Computed values

Crystal  Symmetry  Theory  Result
Be2NbZr3B6  P6/mmm, no. 191  r2SCAN  incompressibility 219 GPa
Mo2V2C3  C2/m, no. 12  r2SCAN  density ρ 7.22 g cm⁻³; cohesive energy per atom 6.52 eV per atom; electronic density of states at the Fermi level N(EF) 0.517 per eV per atom